Calculated properties

A neutral Si atom on Sb's site in GaSb(110) surface without adsorbates (1.58 nm² cell) was studied in r2SCAN+rVV10, where its average Si-host bond distance d_avg (surface atomic layer) equals 2.40 Å, its average silicon–host bond length (silicon in the second atomic layer) equals 2.41 Å, its average silicon–host bond length (silicon in the third atomic layer) equals 2.42 Å, its fourth-layer mean Si–host bond length equals 2.42 Å and its mean bond length ⟨d(Si–host)⟩ for Si at a site in the 6th atomic layer equals 2.42 Å.